Simulation summary

A surface W atom (bonded to 10 W, and to O of the adsorbate; 0.1 Å above the adsorbate-free surface's top heavy atom) beside the adsorbed product of the step AlMe2(OiPr) → AlMe(OiPr)* + Me* on pristine tungsten (110) substrate (coverage 0.88 per nm²) was studied in PBEsol ΔSCF on r2SCAN+rVV10 geometries (remark: its lab check passed, but had no case like this; the product may have lower forms), where its binding energy of the W 4f7/2 photoemission line (zero at the Fermi level, calibrated using one measured line) equals 31.45 eV and its W 4f7/2 core-level shift with respect to the substrate line equals 0.06 eV.